{"compound": "YSr2SbO6(010) slab", "space_group": "P2_1/c", "system": "terminated by O over O and SrO, from the bulk band edges", "method": "r²SCAN", "ionization potential [eV]": 6.6}
{"compound": "boron arsenide (BAs)", "system": "interstitial Sn (Sn(i)) diffusion, zinc-blende, q=0", "method": "RPA+ on r2SCAN's orbitals", "remark": "this method missed its lab check", "migration barrier (in all three dimensions) [eV]": 2.71}
{"compound": "Pd4Hf3P3(100) slab", "space_group": "Pnma", "system": "terminated by HfP over Hf", "method": "r²SCAN", "work function [eV]": 3.9}
{"compound": "CdN4H12B6O10(110) slab", "space_group": "Fdd2", "system": "terminated by H (out of NH4B2O2) over half a plane of O, B, NH3B2O2 (out of NH4B2O2) and H2O2", "method": "r2SCAN+rVV10", "surface energy [J/m2]": 0.8}
{"compound": "Na5VO5", "space_group": "Pbcm", "system": "(010) surface, ending in O over O and 3 Na", "method": "r²SCAN", "calculated gap at face [eV]": 2.47}
{"compound": "calcium gallate (CaGa2O4)", "space_group": "Pna2_1", "system": "point defect Ca(i), optimal growth conditions for forming the defect", "method": "r2SCAN with HSE06 band edges", "remark": "further charges may be stable", "formation energy with Fermi level at valence band top (charge +2) [eV]": -4.38, "formation energy with Fermi level at valence band top (charge +1) [eV]": 0.34, "formation energy with Fermi level at valence band top (charge 0) [eV]": 5.17}
{"compound": "KMnF4·H2O", "space_group": "C2/c", "system": "(11-1) surface, ending in H over K", "method": "r2SCAN+U", "outer atoms move out from slab middle (H) [Å]": -0.75}
{"compound": "Co2Sc3Si4(100) slab", "space_group": "C2/m", "system": "terminated by Si over Sc and, on the other side, terminated by Sc over Si", "method": "r²SCAN", "mean surface energy [J/m²]": 1.63, "mean tensile surface stress averaged over directions [N/m]": 1.0}
{"compound": "C21H14BrClN2", "space_group": "P-1", "system": "H vacancy, site 2i at 0.3 0.9 0.09", "method": "HSE", "remark": "further charges may be stable", "transition level above valence band (+1/0) [eV]": 0.78, "transition level below conduction band (+1/0) [eV]": 3.23, "transition level above valence band (0/-1) [eV]": 3.23, "transition level below conduction band (0/-1) [eV]": 0.79}
{"compound": "Al20Ti2Pr(100) slab", "space_group": "Fd-3m", "system": "terminated by half a plane of Al over Al and, on the other side, terminated by half a plane of Al over 2 Al", "method": "r²SCAN", "mean surface energy [J/m²]": 1.29, "mean tensile surface stress averaged over directions [N/m]": 1.4}
{"compound": "α-Al2O3", "space_group": "R-3c", "system": "La on Al's site next to Mg on Al's site", "method": "HSE", "transition level above valence band (0/-1) [eV]": 1.49, "transition level below conduction band (0/-1) [eV]": 6.62}
{"compound": "In2Ca3As4", "space_group": "Pnnm", "system": "point defect C(As), 4g site at (0.26, 0.57, 0)", "method": "r2SCAN+rVV10 with HSE06 band edges", "transition level above valence band (0/-1) [eV]": 0.01, "transition level below conduction band (0/-1) [eV]": 0.86}